Calculated properties

formula; space group; system; method; remark; result
ruthenium aluminide; Pm-3m; interstitial C paired with interstitial N, CsCl type structure, 108-site supercell, 3.02 Å apart, sharing 2 host neighbours, C beside 2 Al and 4 Ru, N beside 2 Al and 4 Ru; PBEsol on rescaled r2SCAN geometries; not checked against measurements; E_bind (> 0 attractive, < 0 repulsive) -0.143 eV
amorphous In-Ga oxide (In:Ga = 1:5); -; "H atom (of a hydroxyl; nearest O at 1.027 and 1.52 Å; its O has Ga at 1.84 Å (which has 4 O), Ga at 1.89 Å (5 O)) at interstitial H (charge +1; as a hydroxyl; nearest metals Ga at 2.3 Å, Ga at 2.5 Å, In at 2.8 Å, Ga at 2.8 Å and In at 3.3 Å)"; HSE06 on r2SCAN geometries; "such values missed their lab check, which had only other elements; a learned potential made the glass; includes a lasting rearrangement of the glass"; "C_Q(²H) 0.139 MHz; EFG tensor asymmetry 0.20"
diamond-cubic germanium; -; Nb substitutional (Nb_Ge), charge 0, spin moment 1 μ_B, Nb off-site after relaxation, vacancy–interstitial-like geometry, n_def = 1×10^20 cm^-3; r2SCAN + T-matrix and Boltzmann transport; "this method missed its lab check; leaves out scattering by the defect's spin or reorientation; rough, as its electronic state depends on the k-points"; "thermal conductivity (lattice part, 200 K) 37.0 W/(m·K); thermal conductivity (lattice part, 400 K) 22.0 W/(m·K); thermal conductivity (lattice part, 600 K) 16.1 W/(m·K)"
amorphous oxide with a metal composition of In:Ga:Zn = 5:1:6; -; "Zn atom (bonded to 4 O; 3.27 Å from the defect) at interstitial H (charge -1; as a hydroxyl; nearest metals In at 2.7 Å, Zn at 2.7 Å, Ga at 2.8 Å, Zn at 2.8 Å and Zn at 3.3 Å)"; HSE06 on r2SCAN geometries; "such values missed their lab check; a learned potential made the glass; it may ionize in a larger cell; metals trap two of the electrons, and in HSE06 such forms are almost never as stable as charge +1"; QCC C_Q for Zn-67 23.6 MHz
the aqueous cleavage of the Si-O bond of Si(OH)2F-OSi(OH)3 (a cluster model of SiO2) by water; -; 4 further explicit waters, in pure water, associative path; ωB97M-V/C-PCM//B3LYP-D4; this method missed its lab check; "ΔG‡ at 25 °C (maximum rise in G from the reactants or any prior minimum) 56.9 kJ/mol; log₁₀(k_TST/s⁻¹) per bond (pure H₂O, 25 °C) 2.8"
4H-silicon carbide; P6_3mc; As–N complex (As_Si–N_i), 4H, q = +1, C1 defect symmetry; r2SCAN meta-GGA; -; "bond length r(N–C) in the defect centre 1.352 Å; net μ_spin 1 μ_B"
amorphous In-Ga-Zn oxide (In:Ga:Zn = 2:1:3); -; "O atom (neighbours Ga at 1.93 Å (which has 4 O), In at 2.08 Å (5 O), In at 2.23 Å (6 O); 1.95 Å from the defect) at an O vacancy (charge +2; the missing O was bonded to 3 In and 1 Zn; nearest metals In at 2.1 Å, In at 2.4 Å, In at 2.7 Å, Zn at 2.8 Å and Zn at 3.4 Å), 1 eV broadening, energy scale calibrated to ZnO's measured peak"; r2SCAN with a full core hole; "such values missed their lab check; a learned potential made the glass; includes a lasting rearrangement of the glass"; "E_onset (O K-edge, σ = 0.25 Mb) 531.18 eV; centroid energy of the O K-edge absorption spectrum between 528 and 548 eV 538.45 eV; O K-edge XANES peak energy (peak 1 of 4) 533.1 eV; O K-edge XAS peak position (peak 2 of 4) 538.4 eV; oxygen K-edge NEXAFS peak position (3rd peak out of 4) 542.8 eV; E_peak (O K-edge XAS, peak 4 of 4) 545.8 eV"
non-crystalline SiOₓ of composition x = 1.75 (Si40O70 cell); -; reaction Si-Si + NH3 → Si-NH2 + H-Si of one molecule with one Si-Si bond, one typical site, d(Si–Si) = 2.35 Å, attacked Si bound to 3 O + 1 Si, leaving Si to 3 O + 1 Si, ∠(attacked–leaving–neighbor) = 102°, 103°, 132°; rev-vdW-DF2 on r2SCAN+rVV10 geometries; "barely checked against measurements; the glass is a bond-switching model; other bonds change too; probably about 0.2 eV too low, to judge by coupled cluster on molecules"; "transition-state energy relative to the gas-phase molecule and pristine glass 2.40 eV; E_TS − E(lowest state of the molecule beside the bond) 2.89 eV"